Formula & Symmetry & System & Theory & Remark & Result \\
\hline
Sc2Mn3Si & P63/mmc & spin-unpolarized & r²SCAN & - & modulus of elasticity in shear 81.6 GPa; E 211 GPa \\
LaBiO3 & R3c & - & r2SCAN+rVV10 & - & modulus of elasticity in shear 19 GPa; E 52 GPa \\
alpha-GeS & - & - & G₀W₀@r2SCAN (with r2SCAN's spin-orbit coupling added) & - & calculated lowest direct energy gap at the G0W0 level including spin–orbit interaction 1.82 eV; calculated direct QP gap minus fundamental QP gap (G_0W_0, SOC included) 0.00 eV \\
Y2SbSe & R-3m & - & r2SCAN+rVV10 & - & bulk elastic modulus 74 GPa \\
Cu2InS3 & Fdd2 & - & HSE06 & - & formation energy from the elements -0.45 eV atom⁻¹ \\
CaHf3N4 & Cmmm & (021) slab & RPBE & on (021), O next to Ca, H to Ca and N & RPBE activation energy for H2O* dissociation 0.15 eV; RPBE energy of the H2O dissociation transition state relative to the gas-phase molecule and clean surface -0.245 eV \\
TmCuPb & P63mc & (0001) surface & r²SCAN & - & specific surface energy 1.41 J m-2 \\
PtGeS & Pca21 & - & derived from a search for surface states (r2SCAN) & - & surface band gap as a percentage of the bulk gap at the semi-local level 64 % \\